First-principles data

- dissociation of TaI₂* into TaI* and I* on N-terminated ε-TaN(101̄1): r2SCAN+rVV10//rev-vdW-DF2 (remark: the same calculation in rev-vdW-DF2 missed its lab check) activation barrier from the adsorbed reactant 0.11 eV